formula & symmetry & method & formation energy [eV/atom] & observed \\
\hline
half-Heusler BiAuYb & - & r²SCAN+rVV10 & -0.80 & - \\
TlSbO3 & P-31c & vdW-DF3-opt2 & -1.34 & - \\
Hf$_{4}$N$_{5}$ & I4/m & r²SCAN & -1.85 & - \\
BaRaLi$_{2}$H$_{6}$ & P4/mmm & r²SCAN & -0.59 & - \\
BOF & Pmn2$_{1}$ & r²SCAN+D4 & -2.74 & B3O3F3 (phase not stated): formation enthalpy -2454 kJ/mol (298.15 K, solution calorimetry) \\
TlAcSi & Imma & r²SCAN & -0.46 & - \\
TiNbMoB6 & R3m & r²SCAN & -0.76 & - \\
Li2BaSiSe4 & I-42m & r²SCAN & -1.43 & - \\